First-principles data

Within PBEsol on HSE06 geometries, substitutional Ir on the Ge site (Ir_Ge) in tetragonal GeO₂ (charge +1, spin 1, about D2h symmetry, nucleus: Ir with 6 O at 1.92 to 1.93 Å, part of the defect and with the most spin) (remark: transition-metal guests' couplings missed their lab check; the orbital term is left out, and may be large; the isotropic part lacks core polarization) is found to have an axial ¹⁹³Ir hyperfine coupling b (A∥ = a + 2b) of 9.48 MHz.